DFT results

compound  space group  functional  result
Ca3Zn4  No. 63  DFT (r2SCAN)  spectral width of the indefinite-permittivity range 0.00 eV; mean interband ε″ (800–2500 nm) 39
Er2Rh3Si  No. 166  DFT (r2SCAN)  intensity reflection coefficient at 450 nm 54 %; intensity reflection coefficient at 550 nm 57 %; intensity reflection coefficient at 633 nm 59 %; intensity reflection coefficient at 650 nm 59 %
Bi2Nb3S6  No. 193  DFT (r2SCAN)  Bi 6s contribution to N(EF) in states per eV per Bi atom 0.017; Bi 6p contribution to N(EF) in states per eV per Bi atom 0.19; Nb 4d contribution to N(EF) in states per eV per Nb atom 0.86; S 3p contribution to N(EF) in states per eV per S atom 0.10
K3MgCd2Cl9  No. 164  hybrid DFT (HSE06)  calculated electronic band gap 4.19 eV
Pm6TeO12  R-3  DFT (r2SCAN)  density-of-states mass of conduction electrons 0.81 m₀; 300 K effective density of conduction-band states NC 1.8e+19 cm^-3; splitting between the lowest and second-lowest conduction bands 1.53 eV; valence-band hole effective mass 3.8 m₀; hole DOS effective mass 11 m₀; NV (300 K) 9.3e+20 cm^-3
LaRhPN  No. 129  DFT (r2SCAN)  electric field gradient Vzz at La -10.6 ×10²¹ V/m²; electric field gradient asymmetry η at the lanthanum nucleus 0.00; abs(CQ) for La 52.8 MHz; highest NQR transition frequency for La 11.3 MHz; electric field gradient Vzz at Rh -6.35 ×10²¹ V/m²; electric field gradient asymmetry η at the rhodium nucleus 0.00
Co2VTe6  No. 12  r²SCAN+rVV10  Te 5p electron count per atom (filled states) 4.2; barycentre of the filled part of the Te 5p band referenced to the Fermi energy -3.18 eV
Ba2Mn3(SeO3)6  No. 14  r²SCAN+U  O 2p electron count per atom (filled states) 4.9; normalized first moment of the occupied O 2p projected density of states about the VBM -3.56 eV